Computed values

With PBEsol, we obtain for the V_Sr^{0} defect (next to 12 Pd, 3 Sr and 1 Y) in Sr3YPd8 in #8 (36-atom cell) a density of states within about 0.4 eV of the Fermi level of 0.517 states/eV per atom.

With PBEsol+DMFT, we obtain for the (0 0 1) surface of MnFe4 in #69 (9.9 Å film) a largest lasting moment of a d shell in the paramagnet of 2.163 μB and a largest instantaneous moment of a d shell of 2.561 μB.

With EAM (force field), we obtain for the (0 1 0) surface of Ni2Cu in #15 (8.6 Å film) a surface energy of 2.85 J/m2.

Calculations on the Ag_Cu defect in Hf2CuAs4 in #115 (1 in 4) with r2SCAN yield a substitution energy of 0.62 eV.